Calculated properties

[DD-PBE0] interstitial H in amorphous InGaZnO4 of low density (5.24 g/cm³), mean over sites (remark: a learned potential made the glass; not checked against measurements; in r2SCAN it would probably ionise first at some sites; a larger cell would probably lower r2SCAN's barrier at some sites): lowest elementary-step barrier for H leaving a metal to become a hydroxyl, charge -1 = 1.23 eV